According to DFT-r2SCAN, monoclinic NaCrTiO4 (space group P2/c) has a magnetization M of 0.00 μB per atom.
At the rev-vdW-DF2 level, rhombohedral LiBaN (space group R-3m) shows a magnetization M of 0.00 μB per atom.
According to DFT-r2SCAN, tetragonal Li2FeAuAs2 (space group P-4m2) has a magnetization M of 0.00 μB per atom.
At the DFT-PBE level, orthorhombic CsLuMgTe3 (space group Cmcm) shows a magnetization M of 0.00 μB per atom.
According to PBE0, SrAl2O4 (space group P21) has a magnetization M of 0.00 μB per atom.
According to r²SCAN+U, Pb2MnTeO6 (space group Fm-3m) has a magnetization M of 0.00 μB per atom.
According to DFT-r2SCAN, cubic LiCu3HfSe4 (space group P-43m) has a magnetization M of 0.00 μB per atom.
At the DFT-PBE level, Hf4NiPt (space group P4/nbm) shows a magnetization M of 0.00 μB per atom.